DFT results

Calculations on an interstitial O2 molecule in amorphous Ga-Zn oxide (Ga:Zn = 5:1) (at a site beside a void where it rests at charge 0 as a triplet O2 molecule, with O bonded to no metal, and O bonded to no metal) with r2SCAN (remark: a learned potential made the glass; not checked against measurements, and a related check on crystals missed; one site in one model) yield a trap depth Ec − Et (2−/0) of 0.90 eV, a trap depth Ec − Et (−/0) of 1.21 eV and a trap depth Ec − Et (2−/−) of 0.59 eV.